Task: estimate the PBE result for Cs₂Pt₃S₄ (Fmmm, No. 69).
Answer: density 6.29 g/cc, energy relative to the most stable decomposition products -35 meV per atom and energy of cohesion 4.13 eV per atom

Task: estimate the r2SCAN result for BeB₂O₃F₂ (R3, No. 146).
Answer: density 2.93 g/cc, energy relative to the most stable decomposition products 85 meV per atom and energy of cohesion 6.13 eV per atom